First-principles data

Formula & System & Theory & Remark & Activation energy for permeation, from the gas phase to the top of the easiest path through the glass [eV] & E_a for diffusion (highest transition state on the easiest route through the glass vs. the most stable site) [eV] \\
\hline
reduced-density amorphous SiO2 & one Ar atom, at one cell's bottleneck, in a ring of 9 Si and 9 O atoms, centred 2.78 Å from the nearest atom of the undisturbed glass, closest contact Ar to O 2.93 Å & rev-vdW-DF2 on r²SCAN+rVV10 geometries & not checked against measurements; the glass is a bond-switching model & 0.02 & 0.23 \\